| Crystal | Symmetry | Case | Functional | Remark | Magnetic moment per atom [μ_B/atom] | observed |
|---|---|---|---|---|---|---|
| UPd5Al2 | I4/mmm | +1.5% biaxial strain in the (110) plane | r²SCAN | - | 0.31 | - |
| Co3Ti2Si | P-3m1 | - | PBEsol+SOC | - | 0.43 | - |
| CuCo5Ge3 | P63/mcm | - | r2SCAN-L | - | 0.34 | - |
| Fe3Sn2Ge | P6/mmm | parallel spin alignment | LDA | - | 0.74 | - |
| Cu3Au-type Mn3Ge | - | under biaxial strain of +0.8% in the (111) plane | PBEsol | - | 1.26 | unstrained Mn3Ge (D0_22, I4/mmm): saturation moment per atom 0.23 μB (298 K, composition Mn3.4Ge) |
| Pt5Ni2 | I4/mmm | - | PBEsol | - | 0.22 | - |
| MgNi2Ga | Fm-3m | fixed MgPd2Ga cell | LDA | doubtful | 0.00 | - |
| PuCu2Si2 | I4/mmm | - | HSE06 | - | 0.00 | - |
| Ca2RuIrO6 | C2/m | - | WC | - | 0.16 | - |
| LaMn2Al5 | I4/mmm | - | r²SCAN | - | 0.00 | - |
| Pt2Pd2Ni5 | C2/m | - | LDA | - | 0.51 | - |
| Fe6Cu3PdIr2 | P4/mmm | - | SCAN+rVV10 | - | 1.44 | - |
| TiNb2CrN4 | R3m | - | HSE06 | - | 0.34 | - |
| Mn3CuAl4 | Pmmm | (001) in-plane biaxial strain of +2.4%, no out-of-plane cell relaxation | PBEsol | - | 0.77 | - |
| La6IrO12 | R-3 | under biaxial strain of +3% in the (0001) plane | r²SCAN | - | 0.16 | - |
| Ni2Cu | P-3m1 | - | PBEsol | - | 0.29 | - |
| Sr2RuSnO6 | P4/mmm | - | LDA | - | 0.02 | - |
| Nb3CrN3 | Immm | - | HSE06 | - | 0.24 | - |
| PdCrSe4 | P2/m | - | r2SCAN+rVV10 | - | 0.44 | - |
| Co3Ag6Sn2Bi | P3m1 | - | r²SCAN | doubtful | 0.32 | - |
| TaNbMn | Imma | FM state | r²SCAN | - | 0.37 | - |
| TaFe6Ga | P4/mmm | - | WC | - | 1.41 | - |
| Ba2LaRuO6 | P-1 | - | M05-2X | - | 0.30 | - |
| MgRh2CoC | P4/mmm | - | LDA+SOC | - | 0.08 | - |
| LaIrSbO6 | P312 | - | PBEsol+U+SOC | - | 0.02 | - |
| Ru2Ag2Co | R3m | parallel spin alignment | PBEsol | - | 0.31 | - |
| Pt10NiPd | C2/m | - | HSE06 | - | 0.00 | - |
| Cr3Mg4Al4 | Cm | fixed Cr3Al4In4 cell | HSE06 | - | 1.07 | - |
| MoMn3Te4 | P-43m | - | PBEsol | doubtful | 1.20 | - |
| NpOSe | P4/nmm | - | r²SCAN | doubtful: the cells may be in different spin or electronic states, so their differences needn't come from the stated change | 1.00 | - |
| Co3Cu3Sn2 | Pmmm | - | WC | - | 0.21 | - |
| NaFeF6 | R-3 | - | MS1 | - | 0.38 | - |